Computed values

Formula & Symmetry & Theory & Result \\
\hline
Pt2RhAl & P4/mmm & HSE12 & elastic constant C13 189.7 GPa; elastic constant C33 372.1 GPa; elastic constant C44 151.1 GPa; Poisson's ratio (Hill average) 0.290; longitudinal speed of sound in a polycrystal 5.258 km/s; transverse speed of sound in a polycrystal 2.858 km/s \\
PbZnSSe & P6_3mc & DFT (LDA) & elastic constant C13 24.81 GPa; elastic constant C33 77.34 GPa; elastic constant C44 11.16 GPa; Poisson's ratio (Hill average) 0.328 \\
HfZrZnAg & P4mm & DFT-PBEsol & elastic constant C13 114.3 GPa; elastic constant C33 123.3 GPa; elastic constant C44 70.90 GPa; Drude plasma energy (mean over directions) 3.806 eV; Drude plasma energy (in the basal plane) 4.125 eV; Drude plasma energy (along c) 3.071 eV \\
RbTlBa2Cl6 & R3 & DFT-PBEsol & elastic constant C13 14.65 GPa; elastic constant C33 17.08 GPa; elastic constant C44 6.18 GPa; Poisson's ratio (Hill average) 0.373; longitudinal speed of sound in a polycrystal 2.655 km/s; transverse speed of sound in a polycrystal 1.196 km/s \\
KRhTe2 & P-3m1 & DFT-PBEsol & elastic constant C13 26.57 GPa; elastic constant C33 60.18 GPa; elastic constant C44 21.87 GPa; Poisson's ratio (Hill average) 0.268; longitudinal speed of sound in a polycrystal 3.655 km/s; transverse speed of sound in a polycrystal 2.057 km/s \\
Sc2MnIr2Sn & P-3m1 & DFT-HSE06 & elastic constant C13 80.58 GPa; elastic constant C33 252.9 GPa; elastic constant C44 45.61 GPa; largest spin moment on one atom 4.394 μB; Poisson's ratio (Hill average) 0.324; longitudinal speed of sound in a polycrystal 4.597 km/s \\
AsSeBr & P3m1 & rev-vdW-DF2 & elastic constant C13 13.07 GPa; elastic constant C33 32.88 GPa; elastic constant C44 11.16 GPa; Poisson's ratio (Hill average) 0.256 \\
Li4SrN2 & I4_1/amd & DFT-PBEsol & elastic constant C13 25.64 GPa; elastic constant C33 123.1 GPa; elastic constant C44 22.23 GPa; Poisson's ratio (Hill average) 0.275; longitudinal speed of sound in a polycrystal 6.241 km/s; transverse speed of sound in a polycrystal 3.480 km/s \\